First-principles data

With r²SCAN, we obtain for the (010) surface of AgAsS [Pnma, no. 62] (outermost layer AgAsS, subsurface AgAsS) a work function of 5.19 eV.